DFT results

formula; case; functional; remark; result
O_N substitutional defect at the 180° DW on (11-20) in wz-AlN; a-plane (armchair) inversion domain boundary, q = +1, one defect in every 107 Å² of boundary, no bowing during motion; LDA on r²SCAN+rVV10 geometries; "not checked against measurements; uncorrected for its images' field, which can attract the wall"; "migration barrier for the domain-wall step through the defect, easier direction 1.869 eV; Eb (wall step through the defect, harder direction) 1.870 eV; overall activation energy for the domain wall to cross the defect, easier direction 2.055 eV; highest overall energy barrier for domain-wall motion past the defect in the harder direction 2.055 eV"
Ta in place of Al at the 180° domain wall on (11-20) in wurtzite AlN; the armchair inversion boundary, charge +2, one defect per 107 Å² of wall, wall moving held flat; r²SCAN+rVV10; "not checked against measurements; uncorrected for its images' field, which can attract the wall"; "migration barrier for the domain-wall step through the defect, easier direction 1.652 eV; Eb (wall step through the defect, harder direction) 1.652 eV; overall activation energy for the domain wall to cross the defect, easier direction 2.071 eV; highest overall energy barrier for domain-wall motion past the defect in the harder direction 2.071 eV"
B_Ga substitutional defect at the 180° DW on (21-30) in wz-GaN; IDB* domain wall, kink-to-kink distance 2½ cells, step carried by the kinks already present, charge state q = 0, planar defect density of 1 per 87 Å² of wall; r²SCAN+rVV10; not checked against measurements; "migration barrier for the domain-wall step through the defect, easier direction 0.959 eV; Eb (wall step through the defect, harder direction) 0.960 eV; overall activation energy for the domain wall to cross the defect, easier direction 1.399 eV; highest overall energy barrier for domain-wall motion past the defect in the harder direction 1.400 eV; barrier to domain-wall motion in the defect-free reference, same wall area 1.138 eV"
a vacancy of N at the 180° domain wall on (10-10) in wurtzite AlN; the zigzag inversion boundary IDB*, charge +3, one defect per 185 Å² of wall, wall moving held flat; PBEsol on r²SCAN+rVV10 geometries; "not checked against measurements; the path didn't fully converge; uncorrected for its images' field, which can attract the wall"; "migration barrier for the domain-wall step through the defect, easier direction 3.859 eV; Eb (wall step through the defect, harder direction) 4.796 eV; overall activation energy for the domain wall to cross the defect, easier direction 6.098 eV; highest overall energy barrier for domain-wall motion past the defect in the harder direction 6.102 eV"
N(O) substitutional point defect at the 180° domain wall with (010) wall plane in FE orthorhombic Pca2_1 HfO2; tetragonal order parameter of opposite sign on the two sides, polar layers in registry, local Pbca stacking, charge q = -1, defect at (0.25, 0.25, 0.25) referred to the nonpolar parent cell, O site (CN 4), 53 Å² of wall per defect, wall moves by O shifting across the cation plane; PBEsol on r²SCAN+rVV10 geometries; "not checked against measurements; uncorrected for its images' field, which can attract the wall"; "migration barrier for the domain-wall step through the defect, easier direction 0.837 eV; Eb (wall step through the defect, harder direction) 0.844 eV; overall activation energy for the domain wall to cross the defect, easier direction 0.908 eV; highest overall energy barrier for domain-wall motion past the defect in the harder direction 0.912 eV"
Al_Hf + V_O complex at the (010)-plane 180° domain wall in Pca2₁ orthorhombic Hf0.5Zr0.5O2; opposite sign of tetragonal distortion in the two domains, no polar-layer offset, local Pbca structure, cations layered along [001], defect of charge +1 at fractional coordinates (0, 0, 0) and (-0.25, -0.25, 0.25) of the paraelectric parent, 3-coordinated oxygen site, wall area 53 Å² per defect, oxygen crosses the cation plane as the wall moves; LDA on r²SCAN+rVV10 geometries; "not checked against measurements; uncorrected for its images' field, which can attract the wall"; "migration barrier for the domain-wall step through the defect, easier direction 0.463 eV; Eb (wall step through the defect, harder direction) 0.478 eV; overall activation energy for the domain wall to cross the defect, easier direction 1.016 eV; highest overall energy barrier for domain-wall motion past the defect in the harder direction 1.049 eV"
polar orthorhombic Pca2₁ HfO2 with an O vacancy at the 180° domain wall on (010); with the tetragonal pattern reversed and the polar layers in register, which is locally Pbca, charge +2, defect at (0.25, 0.25, 0.25) of the non-polar parent's cell, 4-fold O site, one defect per 53 Å² of wall, wall moving with oxygen staying in its cation tetrahedron; HSE06 on r²SCAN+rVV10 geometries; "not checked against measurements; a lower path may be missing; a lower form on the path isn't counted; a well on the path isn't counted; uncorrected for its images' field, which can attract the wall"; "migration barrier for the domain-wall step through the defect, easier direction 1.269 eV; Eb (wall step through the defect, harder direction) 1.313 eV"
Gd_Hf + V_O complex at the (010)-plane 180° domain wall in Pca2₁ orthorhombic Hf0.5Zr0.5O2; opposite sign of tetragonal distortion in the two domains, no polar-layer offset, local Pbca structure, cations layered along [001], defect of charge +1 at fractional coordinates (0, 0, 0) and (0.25, -0.25, -0.25) of the paraelectric parent, 3-coordinated oxygen site, wall area 53 Å² per defect, oxygen crosses the cation plane as the wall moves; r²SCAN on r²SCAN+rVV10 geometries; "not checked against measurements; the defect partly reverses its neighbours; the defect changes its form as the wall passes; a layer can be half reversed, so the wall's places are only nominal; the defect's form is only metastable; a well on the path isn't counted; uncorrected for its images' field, which can attract the wall"; "migration barrier for the domain-wall step through the defect, easier direction 1.075 eV; Eb (wall step through the defect, harder direction) 1.229 eV; overall activation energy for the domain wall to cross the defect, easier direction 1.276 eV; highest overall energy barrier for domain-wall motion past the defect in the harder direction 1.506 eV"
Y in place of Hf at the 180° domain wall on (100) in polar orthorhombic (Pca21) HfO2; with the tetragonal pattern kept and the polar layers in register, charge -1, defect at (0, 0, 0) of the non-polar parent's cell, one defect per 51 Å² of wall, wall moving with oxygen staying in its cation tetrahedron; PBEsol on r²SCAN+rVV10 geometries; "not checked against measurements; the fixed cell favours places midway through a step; depends on the cell's width; uncorrected for its images' field, which can attract the wall"; "migration barrier for the domain-wall step through the defect, easier direction 0.073 eV; Eb (wall step through the defect, harder direction) 0.074 eV; overall activation energy for the domain wall to cross the defect, easier direction 0.389 eV; highest overall energy barrier for domain-wall motion past the defect in the harder direction 0.393 eV"
P_N substitutional defect at the 180° DW on (10-10) in wz-AlN; IDB*-type inversion domain wall (zigzag), defect in the 0 charge state, areal defect density 1/93 Å⁻², flat-wall migration; PBEsol on r²SCAN+rVV10 geometries; not checked against measurements; "migration barrier for the domain-wall step through the defect, easier direction 3.004 eV; Eb (wall step through the defect, harder direction) 3.065 eV; overall activation energy for the domain wall to cross the defect, easier direction 3.145 eV; highest overall energy barrier for domain-wall motion past the defect in the harder direction 3.172 eV; barrier to domain-wall motion in the defect-free reference, same wall area 2.868 eV"
Nd in place of Li at the 180° domain wall on (11-20) in R3c LiNbO3; the Y wall, charge +2, defect at (0.25, 0.25, 0.25) of the non-polar parent's rhombohedral cell, one defect per 82 Å² of wall; r²SCAN on r²SCAN+rVV10 geometries; "not checked against measurements; uncorrected for its images' field, which can attract the wall"; "migration barrier for the domain-wall step through the defect, easier direction 0.022 eV; Eb (wall step through the defect, harder direction) 0.052 eV; overall activation energy for the domain wall to cross the defect, easier direction 0.280 eV; highest overall energy barrier for domain-wall motion past the defect in the harder direction 0.281 eV"